Simulation summary

Fe3Co in Cmmm, -1.5% uniaxial strain along [010]; DFT-PBE; density of states within about 0.2 eV of the Fermi level: 0.730 states/eV per atom; mean Fermi velocity: 3.571 10⁵ m/s; spin polarisation near the Fermi level: -14.75 %; largest spin moment on one atom: 2.497 μB; energy relative to the unstrained cell: 2.033 meV/atom; uniaxial stress, positive in tension: -3.530 GPa
tetragonal SrZnTaO4 in I4mm, using the SrZnRuO4 cell parameters; revPBE; density of states within about 0.2 eV of the Fermi level: 0.294 states/eV per atom
CoTaSi2 in Pmmm; optB86b-vdW; density of states within about 0.2 eV of the Fermi level: 0.730 states/eV per atom; mean Fermi velocity: 3.432 10⁵ m/s
rhombohedral GaVGe2 in R3m; DFT-r2SCAN; density of states within about 0.2 eV of the Fermi level: 0.680 states/eV per atom; mean Fermi velocity: 4.374 10⁵ m/s
trigonal Ti2TaW3 in P3m1; rVV10; density of states within about 0.2 eV of the Fermi level: 1.109 states/eV per atom
TaMoS2Te2 in P-6m2; r2SCAN+D3(BJ); density of states within about 0.2 eV of the Fermi level: 0.571 states/eV per atom
trigonal In2PSb in P3m1; WC; density of states within about 0.2 eV of the Fermi level: 0.063 states/eV per atom
monoclinic ScNbS4 in P2/m; DFT (LDA); density of states within about 0.2 eV of the Fermi level: 0.143 states/eV per atom
fcc nickel; DFT-PBEsol; density of states within about 0.2 eV of the Fermi level: 1.700 states/eV per atom; mean Fermi velocity: 2.829 10⁵ m/s; spin polarisation near the Fermi level: -79.48 %; largest spin moment on one atom: 0.718 μB [measured: ordered moment 0.6 μB (fcc, for Ni, 0 K, neutron diffraction)]
orthorhombic Ti3MoSi4 in Pmmm, (010) biaxial strain, ε = -0.75%; DFT-r2SCAN; density of states within about 0.2 eV of the Fermi level: 0.546 states/eV per atom; energy relative to the unstrained cell: 1.654 meV/atom; mean in-plane stress, positive in tension: -2.431 GPa
hexagonal Ti3Co3Ge2Si in P-6; DFT-PBE; density of states within about 0.2 eV of the Fermi level: 0.816 states/eV per atom
tetragonal Au2PdIn in P4/mmm; PW91; density of states within about 0.2 eV of the Fermi level: 0.416 states/eV per atom; mean Fermi velocity: 7.172 10⁵ m/s
orthorhombic Ga4N2PAs in Imm2; PBE+D3(BJ) (remark: doubtful); density of states within about 0.2 eV of the Fermi level: 0.123 states/eV per atom
trigonal NbMoS3Se in P3m1, (0001) biaxial strain, ε = +1.2%; GFN1-xTB (tight binding); density of states within about 0.2 eV of the Fermi level: 0.773 states/eV per atom; energy relative to the unstrained cell: 2.540 meV/atom; mean in-plane stress, positive in tension: 1.771 GPa
monoclinic Ag2PbGeS4 in C2/m; revPBE; density of states within about 0.2 eV of the Fermi level: 0.314 states/eV per atom
niobium diselenide, sheet; DFT-PBEsol; density of states within about 0.2 eV of the Fermi level: 0.684 states/eV per atom; mean in-plane Young's modulus of the sheet: 76.26 N/m